Calculated properties

crystal	space group	theory	remark	lowest optical phonon at the zone centre (negative if imaginary) [cm⁻¹]
Ti3SnN	Cmcm	PBEsol	-	99.35
BaFeRhO6	P312	LDA	-	82.68
Cu2NI	P-6m2	SevenNet-0 (machine-learned potential)	-	-208.5
MnFe5Co6	Cmmm	SevenNet-0 (machine-learned potential)	doubtful: it relaxed to a cell whose proportions differ from the given one's by over 8%	51.99
VCr2InB4	Pmmm	PBEsol	-	96.88
GeSi4C4Sn	Cm	PET-MAD-S 1.6 (machine-learned potential)	-	112.3
HfFe5	F-43m	LDA	-	161.5
SrFe2O6	P6_3/mcm	PBEsol	not the ground state	68.28